RPBE gives W diffusion along the Σ11 (113)[1-10] symmetric tilt grain boundary in fcc Ir (remark: the same calculation in r2SCAN missed its lab check) an energy change on segregation from the lowest-energy site in bulk Ir (negative if energetically favourable) of -0.05 eV.